Computed values

* the reactant complex of the gas-phase abstraction Pt(CH3)2(cod) + CH3 → Pt(cyclo[CH2CH2CHCHCH2CHCHCH])(CH3)2 + CH4, doublet; cod: 1,5-cyclooctadiene: ωB97X-D3(BJ) ΔS(298 K, 1 bar) relative to separated reactants -149.6 J/(mol K), bond length d_Pt–C of the additional bond between the two reacting species 2.18 Å, order of the additional platinum-carbon bond between the two reacting species from Mayer analysis 0.84, q_Hirshfeld (first reactant fragment) 0.13 e, Nα − Nβ on the first reactant fragment 0.70
* intermediate complex in the ligand exchange BBr3 + AlH3 → BHBr2 + AlH2Br in the gas phase, singlet, both breaking and forming bonds present: ωB97X-D3(BJ) ΔS(298 K, 1 bar) relative to separated reactants -137.8 J/(mol K), bond length d_B–Al of the additional bond between the two reacting species 2.50 Å, order of the additional boron-aluminum bond between the two reacting species from Mayer analysis 0.19, q_Hirshfeld (first reactant fragment) -0.11 e
* the product complex of the gas-phase reaction MoO2Br2 + Si(NH2)3 → MoO2Br + SiBr(NH2)3, doublet; second reactant: a molecular model of a K centre, which is a threefold Si with an unpaired electron; surface modeled: silicon nitride: ωB97X-D3(BJ) ΔS(298 K, 1 bar) relative to separated reactants -178.2 J/(mol K), bond length d_Mo–N of the additional bond between the two reacting species 2.16 Å, order of the additional molybdenum-nitrogen bond between the two reacting species from Mayer analysis 0.55, q_Hirshfeld (first reactant fragment) -0.43 e, Nα − Nβ on the first reactant fragment 0.95
* intermediate of the gas-phase ligand exchange Rh(Me-amd)(CO)2 + AlH3 → RhH(CO)2 + AlH2(Me-amd), singlet, with both the old and the new bonds; Me-amd: N,N'-dimethylacetamidinate: ωB97X-D3(BJ) ΔS(298 K, 1 bar) relative to separated reactants -166.6 J/(mol K), bond length d_Rh–Al of the additional bond between the two reacting species 2.57 Å, order of the additional rhodium-aluminum bond between the two reacting species from Mayer analysis 0.43, q_Hirshfeld (first reactant fragment) 0.17 e
* reactant complex of the gas-phase reaction Si(CH3)3(NHSi(CH3)3) + Si(NH2)(OSiH3)3 → Si(CH3)3(NHSi(OSiH3)3) + Si(CH3)3(NH2), singlet; second reactant: a molecular model of an amino group on oxide; surface modeled: silicon oxynitride: ωB97X-D3(BJ) ΔS(298 K, 1 bar) relative to separated reactants -208.9 J/(mol K), q_Hirshfeld (first reactant fragment) 0.03 e
* entrance-channel complex of the gas-phase RhCl(PF3)2 + SiCl3 → Rh(PF3)2 + SiCl4 abstraction, S = 1/2: ωB97X-D3(BJ) ΔS(298 K, 1 bar) relative to separated reactants -174.3 J/(mol K), bond length d_Rh–Si of the additional bond between the two reacting species 2.25 Å, order of the additional rhodium-silicon bond between the two reacting species from Mayer analysis 1.06, q_Hirshfeld (first reactant fragment) 0.05 e, Nα − Nβ on the first reactant fragment 0.96
* encounter complex for gas-phase conversion of MoOCl3 and SiH(CH3)3 into MoH(O)Cl2 and SiCl(CH3)3 by ligand exchange, S = 1/2: ωB97X-D3(BJ) ΔS(298 K, 1 bar) relative to separated reactants -172.7 J/(mol K), bond length d_Mo–Si of the additional bond between the two reacting species 3.25 Å, order of the additional molybdenum-silicon bond between the two reacting species from Mayer analysis 0.16, q_Hirshfeld (first reactant fragment) -0.17 e, Nα − Nβ on the first reactant fragment 0.99
* the reactant complex of the gas-phase reaction Mo(CO)5 + Si(NH2)(OSiH3)3 → MoH(NHSi(OSiH3)3)(CO)5, singlet; second reactant: a molecular model of an amino group on oxide; surface modeled: silicon oxynitride: ωB97X-D3(BJ) ΔS(298 K, 1 bar) relative to separated reactants -192.2 J/(mol K), q_Hirshfeld (first reactant fragment) -0.13 e
* encounter complex for gas-phase conversion of In(CH3)3 and Al(CH3)2Cl into In(CH3)2Cl and Al(CH3)3 by ligand exchange, spin multiplicity 1: ωB97X-D3(BJ) ΔS(298 K, 1 bar) relative to separated reactants -204.7 J/(mol K), bond length d_In–Al of the additional bond between the two reacting species 2.72 Å, order of the additional indium-aluminum bond between the two reacting species from Mayer analysis 0.18, bond length d_In–C of the additional bond between the two reacting species 2.41 Å, order of the additional indium-carbon bond between the two reacting species from Mayer analysis 0.42, q_Hirshfeld (first reactant fragment) 0.16 e
* encounter complex for gas-phase conversion of Si(OCH3)4 and Al(CH3)3 into Si(CH3)(OCH3)3 and Al(CH3O)(CH3)2 by ligand exchange, spin multiplicity 1: ωB97X-D3(BJ) ΔS(298 K, 1 bar) relative to separated reactants -183.8 J/(mol K), q_Hirshfeld (first reactant fragment) 0.30 e
* post-reactive complex for Rh(CH2CHCH2)3 + Si2H6 → Rh(CH2CHCH2)2(SiH3) + SiH3CH2CHCH2 (silylation, gas phase), spin multiplicity 1: ωB97X-D3(BJ) ΔS(298 K, 1 bar) relative to separated reactants -179.3 J/(mol K), C–Si bond length for the shorter additional bond between the two reactants 2.76 Å, MBO(C–Si) for the shorter additional inter-reactant bond 0.15, C···Si separation in the longer of the additional bonds joining the reactants 2.86 Å, Mayer bond order of the longer additional C-Si bond between the two reactants 0.12, q_Hirshfeld (first reactant fragment) 0.11 e
* the product complex of the gas-phase reaction Si(CH3)2(N(CH3)2)2 + Si(OH)(NH2)3 → Si(CH3)2(N(CH3)2)(OSi(NH2)3) + HN(CH3)2, singlet; second reactant: a molecular model of a silanol on nitride; surface modeled: silicon nitride: ωB97X-D3(BJ) ΔS(298 K, 1 bar) relative to separated reactants -178.7 J/(mol K), q_Hirshfeld (first reactant fragment) 0.11 e
* the reactant complex of the gas-phase protolysis RhCl(CO)2 + (CH3)2NNH2 → Rh(CH3N(CH3)NH)(CO)2 + HCl, singlet: ωB97X-D3(BJ) ΔS(298 K, 1 bar) relative to separated reactants -194.7 J/(mol K), q_Hirshfeld (first reactant fragment) -0.18 e
* an intermediate of the gas-phase addition MoO2I2 + BH3 → MoH(O)(BH2O)I2, singlet, with both the old and the new bonds: ωB97X-D3(BJ) ΔS(298 K, 1 bar) relative to separated reactants -147.0 J/(mol K), bond length d_Mo–B of the additional bond between the two reacting species 2.39 Å, order of the additional molybdenum-boron bond between the two reacting species from Mayer analysis 0.27, q_Hirshfeld (first reactant fragment) 0.10 e
* gas-phase WCl5 + CH3 abstraction product complex before separation into WCl4 and CH3Cl, triplet electronic state: ωB97X-D3(BJ) ΔS(298 K, 1 bar) relative to separated reactants -126.3 J/(mol K), q_Hirshfeld (first reactant fragment) -0.15 e, Nα − Nβ on the first reactant fragment 1.99
* prereaction complex for gas-phase formation of NiHI(CO)3 from Ni(CO)3 and HI by oxidative addition (OA), spin multiplicity 1: ωB97X-D3(BJ) (ωB97X-V for some structures) ΔS(298 K, 1 bar) relative to separated reactants -113.8 J/(mol K)